Calculated properties

[r2SCAN ΔSCF on r2SCAN+rVV10 geometries] clean (0001) face of Al2O3 in the alpha phase, surface Al atom (bonded to 5 O; 0.7 Å below the adsorbate-free surface's top heavy atom) beside reacted GaMe3 (split into CH3Ga (on O) and 2 × CH3 (on Al)), adsorbed at an areal density of 0.73/nm² (remark: its lab check passed, but had no case like this; its calibration, in a metal, may not carry over; other products may be lower): BE(Al 2p3/2) relative to E_vac of the surface prior to adsorption (single-line experimental calibration) = 78.63 eV
[RPBE on r2SCAN geometries] α-cristobalite SiO2(101) with 4.9 OCH3 per nm², recoil ejection of H from the surface, kick along the outward normal to the H atom, which has 1 H-C bond to the surface and is outermost, 1.63 nm² cell at 0 K (remark: not checked against measurements): vertical dissociation energy for removing a neutral hydrogen atom at fixed geometry = 4.59 eV
[LDA on r2SCAN+rVV10 geometries] a free-standing (001) film of 6 cation layers cut from β (C2/m) Ga2O3, indexed on a 12.2 × 3.0 × 5.8 Å cell, 2×1 cell, with 1 × (O replaced by 2 Cl) on each face per 37 Å² cell (remark: not checked against measurements): surface formation energy (mean of both faces, relative to the crystal and free HCl and H2O at 0 K) = 0.71 J/m², energy relative to the bulk β (C2/m) phase and free HCl and H2O at 0 K = 137.3 meV per cation, energy of the exchange reaction between the bare film and HCl, evolving H2O, per O replaced by 2 Cl (negative if exothermic) = -2.299 eV, size of the vacuum-level shift from one face to the other = 0.00 eV
[optB88-vdW//rev-vdW-DF2] MoOBr2/Mo(321) (remark: the same calculation in rev-vdW-DF2 missed its lab check on binding energies; a pose with a barely broken bond is lower; some starts fell apart, so it may be short-lived): Gibbs free energy change on adsorption (harmonic) at 200 °C and 10 Pa = -4.84 eV, Gibbs free energy change on adsorption (harmonic) at 300 °C and 10 Pa = -4.54 eV, Gibbs free energy change on adsorption (harmonic) at 400 °C and 10 Pa = -4.24 eV